DFT results

With PBEsol, we obtain for Sn6Ni4Y in I-42m, #121 a lowest optical phonon at the zone centre (negative if imaginary) of 43.27 cm⁻¹.

Calculations on Sn substituting for Zr (site 1 of 2) in Hf3Zr2Se6Te4 in P3m1 (1 in 6) with r²SCAN yield a density of states within about 0.4 eV of the Fermi level of 0.196 states/eV per atom.

Calculations on a neutral vacancy on the La sublattice in Pd3La2MgAs4 in P-4m2, #115 (cell size N_atoms = 40) with N12-SX yield a density of states within about 0.4 eV of the Fermi level of 0.279 states/eV per atom.

Calculations on the (010) PdY2Ge surface in Amm2, #38 (3.9 Å thick film) with WC (remark: doubtful: it includes the strain energy of another functional's geometry) yield a surface energy of 1.46 J/m².

Calculations on the (100) CaSrTe4 surface in P4/nbm, #125 (13.7 Å thick film) with PBEsol yield an ionization potential of 4.59 eV.

With PBEsol, we obtain for La substituting for Ba (next to 4 Ag and 3 Cu) in Ba2AgCu in Pmc21 (1 in 16) a substitution energy of 0.23 eV.

With PBEsol, we obtain for Sn replacing Te in stannite CdCu2GeTe4 (substitution level 1/16) (remark: doubtful) a substitution energy of 1.07 eV.

Calculations on AlGa2PAs2 in C2/m with PBEsol yield a transverse speed of sound in a polycrystal of 2.274 km/s and an elastic Debye temperature of 291.8 K.

With HSE06, we obtain for a neutral vacancy on the Rh sublattice (site 4 of 4) in PtRh9Ir2 in P4/mmm, #123 (cell size N_atoms = 48) a density of states within about 0.4 eV of the Fermi level of 0.883 states/eV per atom.

Calculations on the (100) Mo2W2V7 surface in C2/m, #12 (5.4 Å thick film) with HSE03 (remark: doubtful: it includes the strain energy of another functional's geometry) yield a surface energy of 3.32 J/m².

With PBEsol+DMFT, we obtain for zinc-blende FeN in F-43m a largest lasting moment of a d shell in the paramagnet of 0.293 μB, a largest instantaneous moment of a d shell of 1.824 μB and a mass enhancement of the quasiparticles of 1.420.

Calculations on a neutral Ti vacancy (site 3 of 3) in Zr2Ti3CrN6 in Amm2 (24-atom cell, from the pure elements) with r²SCAN (remark: doubtful: it includes the strain energy of another functional's geometry) yield a formation energy of 2.94 eV.

Calculations on Bi replacing Te (site 5 of 10) in WTa4Te10 in Cm, #8 (substitution level 1/30) with MACE-MPA-0 (machine-learned potential) (remark: doubtful: it includes the strain energy of another functional's geometry) yield a substitution energy of 1.30 eV.

Calculations on the (110) indium(III) antimonide-IV surface in Cmcm, #63 (13.0 Å thick film) with LDA yield a work function of 4.64 eV. When InSb (F-43m) is measured, the work function is 4.75 eV (single crystal, (110) face, n-type).

Calculations on a (110) film of Ir4Rh4Ni (about 11 Å thick (on the ordered crystal's own axes), with Zn for the outermost Ir) with r²SCAN yield a work function of 4.85 eV.

With r2SCAN+SOC, we obtain for In2PdHf6 in P-62m, #189 a density of states within about 0.4 eV of the Fermi level of 0.851 states/eV per atom.